crystal  space group  theory  remark  mean carrier speed at the Fermi energy [10⁵ m/s]
Nb2CrCu  No. 225  r2SCAN+rVV10  doubtful  3.464
TaZn2Al  No. 123  r2SCAN+SOC  doubtful  7.399
AgLa2Y  No. 119  mBEEF  -  2.578
PdAg3  No. 139  DFT-r2SCAN  doubtful  11.19